{"formula": "BaMnGe", "sg": "No. 129", "case": "(100) in-plane biaxial strain of -2%", "xc": "DFT-r2SCAN", "remark": "doubtful: this method may have relaxed the cell to another structure than the given one", "minimum optical phonon frequency ω_min at the Γ point (imaginary modes negative) [1/cm]": 62.51}